{"compound": "Pd7SnSb2", "space_group": "Fmmm", "system": "Ge substituting for Sb, 1 in 6", "method": "r2SCAN meta-GGA", "lattice constant a [Å]": 5.686, "lattice constant b [Å]": 5.686, "lattice constant c [Å]": 21.84, "mean distance from the doped site to its 8 nearest neighbours [Å]": 2.545, "change in volume per atom [%]": -1.578}
{"compound": "Fr2ThAt6", "space_group": "Fm-3m", "method": "r2SCAN meta-GGA", "lattice constant a [Å]": 12.51}